Simulation summary

amorphous SiO2 slab bearing 4.1 OH per square nanometer of surface, band of the O-C stretch of CH3 bonded to O (mixed with the skeletal bend at Si bonded to C and three O; Si-O stretch of O bonded to C and Si; the higher in wavenumber of 2 such; one mode per cell) at the reacting site after the step O-H* + SiPh(OMe)3 → O-SiPh(OMe)2* + MeOH, cell area 1.5 nm²; DFT-PBEsol (remark: not checked against measurements; one small patch, and a learned potential made the glass; the product may have lower forms; rough, from few k-points); integrated IR absorption intensity per cell, summed over both in-plane polarisations: 180 km/mol
hydroxylated (-111) surface of monoclinic HfO2 with 2.3 terminal OH/nm² and 2.3 bridging OH/nm², band of the bend of CH bonded to two C (the 6th highest in wavenumber of 9 such; 3 modes per cell) at the reacting site after the step OH* + aniline → NHPh* + H2O, cell area 1.3 nm²; r²SCAN+rVV10 (remark: not checked against measurements; the product may have lower forms); per-cell infrared absorption intensity for light polarized normal to the surface: 2.6 km/mol
hydroxylated α-Al2O3(0001), with 15.3 bridging OH per nm², band of the O-H stretch of OH bonded to two Al (the lower in wavenumber of 2 such; 2 modes per cell) at the reacting site before the step O-H* + Hf(OMe)4 → O-Hf(OMe)3* + MeOH, 1.4 nm² cell; rev-vdW-DF2 (remark: not checked against measurements); per-cell infrared absorption intensity for light polarized normal to the surface: 13 km/mol
pristine Si(001)(2×1), band of the twist of SiH2 bonded to two Si (mixed with the wag of SiH2 bonded to two Si; one mode per cell) at the reacting site after the step Si2H6(g) → Si2H5* + H* (at the two atoms of one dimer (bare Si and bare Si)), cell area 2.4 nm²; DFT-PBEsol (remark: not checked against measurements; the product may have lower forms; rough, from few k-points); integrated IR absorption intensity per cell, summed over both in-plane polarisations: 150 km/mol
β-Si3N4(0001) covered with NH2 (6.0 nm⁻²) and NH (6.0 nm⁻²), band of the bend of NH bonded to two Si (mixed with the wag of NH2 bonded to Si; the lower in wavenumber of 2 such; one mode per cell) at the reacting site after the step N-H* + MoCl5 → N-MoCl4* + HCl, cell area 1.5 nm²; r²SCAN+rVV10 (remark: not checked against measurements; the product may have lower forms; less sure, as it couples to atoms that were held); per-cell infrared absorption intensity for light polarized normal to the surface: 1.5 km/mol
otherwise H-terminated Ge(110), band of the bend of GeH bonded to three Ge (2 modes per cell) at the reacting site before the step GeH4(g) → GeH3* + H* (at two bonded surface atoms (bare Ge and bare Ge)), cell area 1.4 nm²; rev-vdW-DF2 (remark: not checked against measurements); per-cell infrared absorption intensity for light polarized normal to the surface: 1.7 km/mol
Si0.5Ge0.5(100)-(2×1) at 1 ML H coverage (one H on each dimer atom), band of the Ge-H stretch of GeH bonded to two Ge and Si (one mode per cell), cell area 1.2 nm²; rev-vdW-DF2 (remark: not checked against measurements; one random arrangement of the alloy); per-cell infrared absorption intensity for light polarized normal to the surface: 13 km/mol
AlN(10-10), with one NH2 on each top Al and one H on each top N, band of the bend of NH bonded to three Al (the highest in wavenumber of 3 such; one mode per cell) at the reacting site after the step N-H* + HfCl4 → N-HfCl3* + HCl, 0.9 nm² cell; DFT-PBEsol (remark: not checked against measurements; the product may have lower forms; rough, from few k-points); integrated IR absorption intensity per cell, summed over both in-plane polarisations: 130 km/mol